First-principles data

Q: What does r2SCAN give for the Hf-Ti-Ni-W compound HfTiNi2W2 (space group Imm2) (remark: doubtful: the cell and its end members may not have kept one structure)?
A: The energy of mixing ΔE_mix (reference states: HfTiNi4 and HfTiW4, both in space group F-43m) is 172.7 meV/atom.